First-principles data

crystal & symmetry & system & theory & displacement of Cl off the lattice site [Å] \\
\hline
Cu & Fm-3m, no. 225 & C_i–Cl_Cu defect pair, 108-site supercell, pair distance 3.38 Å, no shared host neighbors, C coordinated to 6 Cu & r2SCAN meta-GGA & 0.34 \\